Ir6TaHf (space group Fm-3m); revTPSS (remark: doubtful: it includes the strain energy of another functional's geometry); energy of mixing from TaIr3 and HfIr3 in the Pm-3m structure: -12.06 meV/atom